clean Ru(0001) compared with amorphous SiO2 with an OH density of 4.1 nm⁻², initial uptake of bis(cyclopentadienyl)dihydridomolybdenum with no inhibitor, precursor at 10 Pa; transition-state theory on r2SCAN+rVV10 (no better than guessing on published processes) (remark: this method missed its lab check on sticking probabilities; first steps on ideal surfaces, not a film's selectivity; one patch of a glass that a learned potential made; the slab has a lower form; this approach missed its lab check on selectivity; uptake on Ru(0001) may be too high; uptake on SiO2 may be too high); log10 of the uptake rate on Ru(0001) over that on SiO2 (350 °C): 6.5